Simulation summary

silver scandium fluoride (AgScF4) (P4/mmm), at 4 GPa / r2SCANh / calculated energy gap: 3.81 eV
ordered Ta0.5Nb0.5P (C2), C2 order / HSE03 (remark: doubtful: the gap is so narrow that the bands may be crossed or inverted) / calculated energy gap: 0.07 eV
hafnium titanium niobium nitride (HfTi2Nb3N6) (C2/m), +2% uniaxial strain along [001], other dimensions held / GGA-PBE / calculated energy gap: 0.00 eV
magnesium cadmium zinc oxide (Mg2CdZnO4) (P3m1), +2% biaxial strain in the (11-20) plane, other dimensions held / GGA-PBEsol / calculated energy gap: 0.88 eV
rock-salt CdTe (Fm-3m), -0.5% biaxial strain in the (001) plane / r²SCAN / calculated energy gap: 0.00 eV [expt.: unstrained CdTe (cubic, F-43m): band gap = 1.44 eV (direct)]
ordered WS0.5Se1.5 (P3m1) / HSE06@PBE / calculated energy gap: 1.24 eV
WO2 (Fm-3m) / LDA / calculated energy gap: 0.00 eV
ScTiBiAlO6 (R3), +0.8% biaxial strain in the (0001) plane / GGA-PBEsol / calculated energy gap: 0.00 eV
Na6Te2O8FCl (Fm-3m) / GGA-PBEsol / calculated energy gap: 2.95 eV
inverse spinel MgGa2O4 (Imma), -2.4% uniaxial strain along [010] / GLLB-SC / calculated energy gap: 5.26 eV
RbOH (P21/m), +1.5% biaxial strain in the (010) plane, other dimensions held / GW (G₀W₀@PBE) / calculated energy gap: 5.71 eV
beta-copper(I) chloride, +0.5% biaxial strain in the (0001) plane / TPSS / calculated energy gap: 0.73 eV [expt.: unstrained CuCl (sphalerite, F-43m): band gap = 3.4 eV (4.2 K, direct)]
half-Heusler TiPtGe (F-43m) / GGA-PBE / calculated energy gap: 0.90 eV
indium aluminum oxide (InAlO3) (R3m), +1.6% uniaxial strain along [0001] / HSE06@PBE / calculated energy gap: 3.60 eV
H4FeO2Cl2 (C2/m) / GGA-PBEsol / calculated energy gap: 0.00 eV
rhombohedral rubidium germanium iodide (R3m) / rSCAN (remark: doubtful: the k-mesh, or the interpolation on it, may be too coarse) / calculated energy gap: 0.51 eV
Y4GaAlSb6 (Pm) / r²SCAN / calculated energy gap: 0.00 eV
PdSe2 (Pa-3), +4.5% biaxial strain in the (001) plane / rVV10 / calculated energy gap: 0.00 eV [expt.: unstrained PdSe2 (Pbca): band gap = 0.4 eV (thermal gap)]
YAlO3 (R-3c), +0.75% biaxial strain in the (0001) plane / HSE06@PBE / calculated energy gap: 6.98 eV
Na6Cl5I (Cmmm), +1.5% biaxial strain in the (001) plane, other dimensions held / HSE06@PBE / calculated energy gap: 5.60 eV
indium telluride (In6Te7) (P21/m), at 6 GPa / rSCAN / calculated energy gap: 0.00 eV
GeSb2STe3, nanosheet, +1.6% uniaxial strain along a shortest lattice vector / GGA-PBEsol (remark: doubtful: the gap is so narrow that the bands may be crossed or inverted) / calculated energy gap: 0.10 eV
yttrium indium aluminum nitride (Y6InAlN8) (P-42m) / r²SCAN / calculated energy gap: 1.09 eV
tin dioxide (SnO2) (I41/amd), on the lattice of TiO2 / r²SCAN / calculated energy gap: 4.06 eV [expt.: unstrained SnO2 (phase not stated): band gap = 3.6 eV (bulk, approximate)]